Computed values

ordered CdS0.4Se0.2Te0.4 (space group I4mm) / LAK / density of states within about 0.2 eV of the Fermi level 0.134 states/eV per atom
Fe3CoPtNi5 intermetallic (space group Pm) / r2SCAN / density of states within about 0.2 eV of the Fermi level 0.650 states/eV per atom / spin polarisation near the Fermi level -53.17 % / largest spin moment on one atom 3.037 μB
CrIr2Sn intermetallic (space group Fm-3m) / optB86b-vdW / density of states within about 0.2 eV of the Fermi level 0.728 states/eV per atom / mean Fermi velocity 2.257 10⁵ m/s / spin polarisation near the Fermi level 74.76 % / largest spin moment on one atom 2.921 μB
calcium palladium phosphide (CaPdP) (space group P6_3/mmc), -1% biaxial strain in the (10-10) plane / LDA / density of states within about 0.2 eV of the Fermi level 0.629 states/eV per atom
VIr3 intermetallic (space group I4/mmm) / HSE06 / density of states within about 0.2 eV of the Fermi level 0.480 states/eV per atom / mean Fermi velocity 5.085 10⁵ m/s / shear modulus (Hill average) 219.5 GPa / Young's modulus (Hill average) 548.0 GPa / elastic constant C11 558.0 GPa / elastic constant C12 295.3 GPa
SnV2S5Te (space group P3m1), +0.5% biaxial strain in the (0001) plane / vdW-DF2 / density of states within about 0.2 eV of the Fermi level 0.327 states/eV per atom / spin polarisation near the Fermi level 29.04 % / largest spin moment on one atom 1.201 μB / energy relative to the unstrained cell 0.478 meV/atom / mean in-plane stress, positive in tension 0.705 GPa
UFeGa (space group P-62m), +2.4% uniaxial strain along [0001], other dimensions held / r2SCAN (remark: doubtful) / density of states within about 0.2 eV of the Fermi level 1.230 states/eV per atom / spin polarisation near the Fermi level 48.93 % / largest spin moment on one atom 2.136 μB
ScCu4Sn (space group F-43m) / revTPSS / density of states within about 0.2 eV of the Fermi level 0.671 states/eV per atom
gold silver telluride (AuAg2Te2) (space group C2/m), +2.4% biaxial strain in the (010) plane, other dimensions held / r2SCAN / density of states within about 0.2 eV of the Fermi level 0.228 states/eV per atom
magnesium yttrium iron oxide (MgY2FeO6) (space group C2/m), at 6 GPa / PBEsol+U+SOC / density of states within about 0.2 eV of the Fermi level 0.510 states/eV per atom / largest spin moment on one atom 1.665 μB / largest orbital moment on one atom, in size 0.082 μB
CrAg2 intermetallic (space group Cmcm), on the lattice of CrPt2 / SOGGA / density of states within about 0.2 eV of the Fermi level 0.658 states/eV per atom / spin polarisation near the Fermi level 33.11 % / largest spin moment on one atom 3.458 μB
ordered GeSSe0.5Te0.5 (space group Pm) / r2SCAN+D3(BJ) / density of states within about 0.2 eV of the Fermi level 0.249 states/eV per atom
Pd3In4 (space group R-3m) / SCAN / density of states within about 0.2 eV of the Fermi level 0.404 states/eV per atom
magnesium vanadium bromide (MgVBr6) (space group R-3), +3% biaxial strain in the (0001) plane / r2SCAN / density of states within about 0.2 eV of the Fermi level 0.542 states/eV per atom / spin polarisation near the Fermi level 99.51 % / largest spin moment on one atom 1.413 μB / energy relative to the unstrained cell 6.540 meV/atom / mean in-plane stress, positive in tension 1.223 GPa
tantalum niobium platinum sulfide (TaNbPtS6) (space group Cm) / SCAN / density of states within about 0.2 eV of the Fermi level 0.422 states/eV per atom
PdIn (space group Pm-3m), +1.5% biaxial strain in the (111) plane / LAK / density of states within about 0.2 eV of the Fermi level 0.338 states/eV per atom / mean Fermi velocity 10.61 10⁵ m/s / mean in-plane stress, positive in tension 2.334 GPa
CuNi2In2 intermetallic (space group P-3m1) / vdW-DF2 / density of states within about 0.2 eV of the Fermi level 0.556 states/eV per atom
MgTiZnGa (space group Pmmm) / LDA (VWN) / density of states within about 0.2 eV of the Fermi level 0.462 states/eV per atom / mean Fermi velocity 4.291 10⁵ m/s
Ag2In2GaSn3 intermetallic (space group C222), +1% biaxial strain in the (100) plane / r2SCAN (remark: doubtful) / density of states within about 0.2 eV of the Fermi level 0.322 states/eV per atom
YNiCu intermetallic (space group Pmma) / WC / density of states within about 0.2 eV of the Fermi level 0.651 states/eV per atom
Fe3CoMnNi intermetallic (space group P4mm), -1.6% biaxial strain in the (001) plane / optB86b-vdW / density of states within about 0.2 eV of the Fermi level 1.395 states/eV per atom / spin polarisation near the Fermi level -29.13 % / largest spin moment on one atom 2.654 μB
vanadium tungsten silicide (V2WSi6) (space group C222), +2% uniaxial strain along [001], other dimensions held / rMS-RPBEl / density of states within about 0.2 eV of the Fermi level 0.494 states/eV per atom
K2BaIrO5 (space group Immm), +1% biaxial strain in the (001) plane, other dimensions held / SG4 / density of states within about 0.2 eV of the Fermi level 0.759 states/eV per atom / energy relative to the unstrained cell 1.961 meV/atom / mean in-plane stress, positive in tension 2.236 GPa
NbTi2SSe5 (space group P3m1), +1% biaxial strain in the (0001) plane / r2SCAN+rVV10 / density of states within about 0.2 eV of the Fermi level 0.412 states/eV per atom / energy relative to the unstrained cell 1.693 meV/atom / mean in-plane stress, positive in tension 1.504 GPa